Computed values

- N on O's site with added F near the interface of amorphous SiO2 on amorphous InGaZnO4, 1.3 Å into the amorphous InGaZnO4 from interface 1: r2SCAN (remark: one site in one model; shallow levels aren't counted; includes a wider rearrangement of the stack; its depth differs with its charge) preferred charge state for a Fermi level at the valence band top of amorphous InGaZnO4 6 e, charge state of lowest formation energy at the conduction band minimum of amorphous InGaZnO4 -1 e